{"compound": "H interstitial in low-density amorphous InGaZnO4 (5.53 g/cm³)", "system": "168-atom supercell, sample 4, E_F at the CBM, referenced to ½H2", "method": "hybrid DFT (HSE06)", "remark": "a learned potential made the glass; not checked against measurements; includes a lasting rearrangement of the glass", "ΔE_f of OH adjacent to two trapped electrons at its lowest-energy site (q = -1) [eV]": -0.61}
{"compound": "a-SiO2 (4.1 OH/nm²)", "system": "reaction O-H* + RuO4 → O-RuO3(OH)* at a full inhibitor layer of trimethoxy(propyl)silane (bound by Si(nPr)(OMe)3 + H* → SiC5H13O2* + CH4O; 2.8 per nm²), surface cell area 1.45 nm²", "method": "r2SCAN+rVV10", "remark": "an unconfirmed saddle; one patch of a glass that a learned potential made; the slab has a lower form", "Bader charge of the reacting H atom at the transition state [e]": 0.66, "Bader charge of the reacting Ru atom at the transition state [e]": 2.43}
{"compound": "gas-phase dissociative electron attachment e⁻ + SnMe(NMe2) → SnMe⁻ + NMe2", "method": "CCSD(T)//ωB97X-D3(BJ)", "remark": "not checked against measurements", "thermochemical threshold at 0 K [eV]": 1.90}
{"compound": "wurtzite AlN with Li on 16.7% of the cation sites and P on 16.7% of the cation sites", "system": "stress-free, one quasi-random Al32Li8P8N48 cell, single domain", "method": "hybrid DFT (HSE06)", "remark": "not checked against measurements", "elastic modulus C11 [GPa]": 302, "elastic modulus C12 [GPa]": 97, "elastic modulus C13 [GPa]": 89, "elastic modulus C33 [GPa]": 255, "elastic modulus C44 [GPa]": 97}